Computed values

[PBEsol] TiNi5, (010) film, about 10 Å thick, with Au for the outermost Ni: work function Φ = 5.37 eV
[r2SCAN] ordered HfTa0.5Nb0.5Ge [Immm], (100)-oriented surface, 3.8 Å film: γ_surf = 2.38 J/m2
[SCAN+rVV10] Li2WF6 [P-31m], neutral O interstitial, 27-atom cell, from the pure elements (remark: doubtful: it includes the strain energy of another functional's geometry): E_form = -3.95 eV
[r2SCAN-L] ZrNb3C3 [R3m]: near-Fermi-level density of states (DOS, window half-width ≈ 0.4 eV) = 0.553 states/eV per atom
[PBEsol] ZnCdV2O7 [C2]: bulk modulus K = 102 GPa
[HSE06] Ba4Cd2AsP3 [Cm]: D_calc = 5.016 g/cm³, average nearest-neighbor distance = 2.929 angstrom, lattice parameter along the a axis = 14.96 angstrom, unit-cell parameter b = 6.590 angstrom, c = 7.162 angstrom, ∠(a, c) of the conventional cell = 118.0 deg
[r2SCAN] FeAl6 [Cmcm], Sn substituting for Al (site 1 of 3), 1 in 24: lattice parameter along the a axis = 7.393 angstrom, unit-cell parameter b = 6.443 angstrom, c = 8.801 angstrom, average distance from the dopant site to its 11 nearest neighbors = 2.832 angstrom, relative change in volume per atom = 2.092 %
[PET-OMat-S (machine-learned potential)] Ti6AlCdP [P-62c]: GH = 42.29 GPa, Young's modulus E in the Hill approximation = 112.8 GPa, maximum zone-centre phonon frequency ω_max of the modelled cell = 431.2 cm-1, mixing energy relative to Ti6Cd2P and Ti6Al2P in the P-62m structure = 17.31 meV atom⁻¹, Poisson's ratio (Voigt–Reuss–Hill average) = 0.334, polycrystalline longitudinal sound velocity = 5.847 km s⁻¹
[r2SCAN] Ni3Ge4 [C2/m], (001) surface, 4.7 Å film: near-Fermi-level density of states (DOS, window half-width ≈ 0.2 eV) = 0.624 states/eV per atom
[r2SCAN] NiCuIn4, (101) film, about 7 Å thick ({111} on the underlying cubic axes), with Au for the outermost In: work function Φ = 4.80 eV
[PET-OMAD-S (machine-learned potential)] Cd3Zn3S4Te2 [P3m1], neutral S vacancy (site 2 of 4), 36-atom cell, from the pure elements: E_form = 2.98 eV
[HSE06] RbMoPO5Cl [P4/nmm], (100)-oriented surface, 9.7 Å film: electron affinity χ = 4.03 eV
[HSE06] ordered TiW0.5Mo0.5C2 [R3m], (11-20)-oriented surface, 7.6 Å film: near-Fermi-level density of states (DOS, window half-width ≈ 0.2 eV) = 0.276 states/eV per atom
[PBEsol] Sc3TaPt12 [P4/mmm], neutral missing Pt atom (site 1 of 5), 32-atom cell, from the pure elements: E_form = 2.46 eV
[PBEsol] Ta2TiC3 [P-3m1], neutral Ti vacancy, 48-atom cell: near-Fermi-level density of states (DOS, window half-width ≈ 0.4 eV) = 0.283 states/eV per atom
[HSE06] TiNbGe [I4/mmm], (001)-oriented surface, 14.2 Å film: work function Φ = 3.58 eV